DFT results

| compound | system | method | result |
|---|---|---|---|
| aqueous-phase intermediate of Si-Ge bond breaking in cluster Si(GeH3)3-GeH3 (SiGe model) by H2O, H3PO4-assisted | 3 further explicit waters, etchant at 1 mol/L, direct path with no adduct; at this point: with the bond broken and a new group on the center | ωB97M-V/SMD//B3LYP-D4 | intrinsic atomic orbital charge on the central Si 0.58 e; intrinsic atomic orbital charge on the leaving Ge -0.32 e; Si-O Wiberg bond order (new bond) 0.69 |
| third transition state in the aqueous cleavage of the Si-As bond of SiH2(OH)-AsH2 (a cluster model of arsenic-doped silicon) by OH⁻ with N(CH3)4⁺ | 3 further explicit waters, etchant at 1 mol/L, its parts already together, associative path; at this point: H transfer | ωB97M-V/SMD//B3LYP-D4 | intrinsic atomic orbital charge on the central Si 1.35 e; intrinsic atomic orbital charge on the leaving As -0.44 e |
| third transition state in the aqueous oxidation of the Si-P bond of Si(OH)3-PH2 (a cluster model of phosphorus-doped silicon) by HO2⁻ | 3 further explicit waters, etchant at 1 mol/L, multistep oxidation; at this point: P-O forms and O-O breaks | ωB97M-V/SMD//B3LYP-D4 | intrinsic atomic orbital charge on the central Si 1.93 e; intrinsic atomic orbital charge on the leaving P -0.65 e |
| second intermediate in the aqueous cleavage of the Si-Si bond of SiF-Si across the dimer of a nine-atom cage cut from Si(100) and capped with H (a cluster model of silicon) by water | 3 further explicit waters, in pure water, associative path; at this point: with the bond broken and a new group on the center | ωB97M-V/SMD//B3LYP-D4 | intrinsic atomic orbital charge on the central Si 1.12 e; intrinsic atomic orbital charge on the leaving Si -0.39 e; Si-O Wiberg bond order (new bond) 0.72 |